DFT results

[HSE06 (partly with r2SCAN force constants) + T-matrix and Boltzmann transport] 4H-SiC, substitutional Cr impurity at the C site, polytype 4H, Cr relaxed away from the quasi-cubic C position, resembling a vacancy–interstitial pair, defect charge +1, 3 unpaired electrons, phonon scattering by carriers excluded, mean over directions (remark: the same calculation in r2SCAN missed its lab check on dopants that give free carriers; the defect's scattering is probably a little low; leaves out scattering by the defect's spin or reorientation; rough, as it's largely extrapolated to long waves; from a small supercell, whose images affect the defect strongly): κph (T = 300 K, n_def = 1 × 10²¹ cm⁻³) = 62.7 W m-1 K-1